First-principles data

Ca2YAuO6 (space group Fm-3m) by DFT-r2SCAN => theoretical smallest valence-to-conduction band gap at the same k-point 2.536 eV
Ce2PdZnO6 (space group R-3) by DFT-r2SCAN => mean atomic volume 12.6 Å^3/atom